Computed values

Formula, Symmetry, System, Functional, Remark, Result
Sc3ZnC, Cmcm, -, DFT (r2SCAN), -, cell parameter a 3.347 Å; cell parameter along the b axis 12.02 Å; lattice constant c 8.976 Å; calculated density 3.906 g/cc; mean nearest-neighbour (NN) spacing 2.413 Å; mean interatomic distance between carbon and its 6 nearest neighbouring atoms 2.286 Å
ZrRh3Ge2, P63/mmc, "(10-10) surface, 11.0 Å film", vdW-DF3-opt1, -, density of states within about 0.2 eV of the Fermi energy 0.468 states/eV per atom
Pu2O2S, P-3m1, "(10-11) surface, 8.8 Å film", TASK, doubtful, work function φ 2.00 eV
strontium palladium copper arsenide (Sr2PdCuAs2), P-6m2, "neutral Cu on the Pd site, 24-atom cell", HSEsol, -, density of states within about 0.4 eV of the Fermi energy 0.133 states/eV per atom
orthorhombic silver aluminate, -, "substitutional Co on the Ag site, 1 in 8", DFT (r2SCAN), -, cell parameter a 5.415 Å; cell parameter along the b axis 6.898 Å; lattice constant c 5.373 Å; mean dopant–neighbour distance over the 4 closest atoms 2.091 Å; volume change per atom -1.488 %
intermetallic IrCo8(001) surface, I4/mmm, 3.5 Å film, DFT (PBEsol), -, net magnetization 1.71 μ_B/atom
titanium aluminum germanide (Ti8Al15Ge), C2, -, hybrid DFT (HSE06), -, density of states within about 0.4 eV of the Fermi energy 0.348 states/eV per atom
intermetallic ScHfRhCo, F-43m, -, MACE-MPA-0 (machine-learned potential), -, atomic volume 16.4 Å3/atom
intermetallic Au7Zn, Fm-3m, "substitutional In on the Zn site, 1 in 4", HSEsol, -, density of states within about 0.4 eV of the Fermi energy 0.259 states/eV per atom
hafnium zirconium nitride (Hf2ZrN), Pnna, "(100) facet, 11.1 Å film", hybrid DFT (HSE06), -, work function φ 3.16 eV
Fe7Ni3, C2/m, "(100) surface, 6.3 Å film", hybrid DFT (HSE06), -, work function φ 4.27 eV
niobium oxide (Nb4O5), P4_2/nmc, "substitutional Se on the O site (site 1 of 2), 1 in 20", HSE12, -, density of states within about 0.4 eV of the Fermi energy 0.141 states/eV per atom
WCrO4, Cmmm, -, WC, not the ground state, density of states within about 0.4 eV of the Fermi energy 0.247 states/eV per atom; spin polarization near the Fermi level 14.03 %; maximum atom-resolved spin moment 2.757 μB
cesium lithium chromium bromide (Cs2LiCrBr6), P-3m1, "(10-10) facet, 6.4 Å film", PBEsol+SOC, -, maximum atom-resolved spin moment 2.918 μB; maximum magnitude of the site-projected orbital moment 0.022 μB
intermetallic La8AgGa2, P-1, "neutral missing La atom (8-fold site), 33-atom cell", DFT (PBEsol), -, average outward movement of the atoms coordinating the defect site -0.397 Å; largest displacement magnitude among host-lattice atoms 1.320 Å
In3GaAs3Sb, Pmm2, "Si substituting for As (next to 2 Ga and 2 In), 1 in 12", hybrid DFT (HSE06), -, theoretical energy of the lowest unoccupied state relative to the highest occupied state 0.000 eV